When NZP-type RbHf₂P₃O₁₂ is calculated with r2SCAN, the EFG tensor eigenvalue V_zz for Rb is -6.72 ×10²¹ V/m², the EFG asymmetry (Rb) is 0.00, the magnitude of the Rb quadrupole coupling constant is 21.7 MHz, the highest Rb NQR frequency is 10.8 MHz, the EFG tensor eigenvalue V_zz for Hf is -5.69 ×10²¹ V/m² and the EFG asymmetry (Hf) is 0.00.
When SnGaBa₂ [P2₁/m, No. 11] is calculated with r2SCAN, the EFG tensor eigenvalue V_zz for Ga is -2.91 ×10²¹ V/m², the EFG asymmetry (Ga) is 0.50, the magnitude of the Ga quadrupole coupling constant is 12.0 MHz, the highest Ga NQR frequency is 6.26 MHz, the EFG tensor eigenvalue V_zz for Sn is -10.4 ×10²¹ V/m² and the EFG asymmetry (Sn) is 0.91.
We ran r2SCAN on Mg₂SiO₄ (magnesium orthosilicate) [I-42d, No. 122] and found that its EFG tensor eigenvalue V_zz for O is 4.81 ×10²¹ V/m², its EFG asymmetry (O) is 0.47, its magnitude of the O quadrupole coupling constant is 2.98 MHz and its highest O NQR frequency is 0.858 MHz.
When ZnAuYCa [P4mm, No. 99] is calculated with r2SCAN, the EFG tensor eigenvalue V_zz for Ca is -0.76 ×10²¹ V/m², the EFG asymmetry (Ca) is 0.00, the magnitude of the Ca quadrupole coupling constant is 0.747 MHz, the highest Ca NQR frequency is 0.160 MHz, the EFG tensor eigenvalue V_zz for Y is 1.77 ×10²¹ V/m² and the EFG asymmetry (Y) is 0.00.
We ran r2SCAN+rVV10 on C₁₆H₁₈NPS₂ [P-1, No. 2] and found that its EFG tensor eigenvalue V_zz for P is 2.15 ×10²¹ V/m², its EFG asymmetry (P) is 0.24, its EFG tensor eigenvalue V_zz for N is -4.84 ×10²¹ V/m², its EFG asymmetry (N) is 0.34, its magnitude of the N quadrupole coupling constant is 2.39 MHz and its highest N NQR frequency is 2.00 MHz.
We ran r2SCAN on Cu₂PtSr₂ [Immm, No. 71] and found that its EFG tensor eigenvalue V_zz for Sr is -4.13 ×10²¹ V/m², its EFG asymmetry (Sr) is 0.03, its magnitude of the Sr quadrupole coupling constant is 30.4 MHz, its highest Sr NQR frequency is 5.07 MHz, its EFG tensor eigenvalue V_zz for Cu is 7.13 ×10²¹ V/m² and its EFG asymmetry (Cu) is 0.12.
We ran r2SCAN+rVV10 on Rb₂GeCl₆ [Fm-3m, No. 225] and found that its EFG tensor eigenvalue V_zz for Rb is 0.00 ×10²¹ V/m², its EFG tensor eigenvalue V_zz for Ge is 0.00 ×10²¹ V/m², its EFG tensor eigenvalue V_zz for Cl is 19.5 ×10²¹ V/m², its EFG asymmetry (Cl) is 0.00, its magnitude of the Cl quadrupole coupling constant is 38.5 MHz and its highest Cl NQR frequency is 19.3 MHz.
We ran r2SCAN on Cu₂YNaSb₂ [P-3m1, No. 164] and found that its EFG tensor eigenvalue V_zz for Cu is 5.51 ×10²¹ V/m², its EFG asymmetry (Cu) is 0.00, its magnitude of the Cu quadrupole coupling constant is 29.3 MHz, its highest Cu NQR frequency is 14.7 MHz, its EFG tensor eigenvalue V_zz for Sb is -6.74 ×10²¹ V/m² and its EFG asymmetry (Sb) is 0.00.